Computed values

At the r2SCAN+rVV10 level, hexagonal MoInS2 (P6_3/mmc) shows an absorption cross section per particle volume (C_abs/V) for a small sphere immersed in water, 400 to 700 nm of 13 μm²/μm³ and an absorption cross section per particle volume (C_abs/V) for a small sphere immersed in water, 700 to 1350 nm of 11 μm²/μm³.
At the r2SCAN level, Pd3PtGe2 (Ibam) shows an absorption cross section per particle volume (C_abs/V) for a small sphere immersed in water, 400 to 700 nm of 15 μm²/μm³ and an absorption cross section per particle volume (C_abs/V) for a small sphere immersed in water, 700 to 1350 nm of 3.8 μm²/μm³.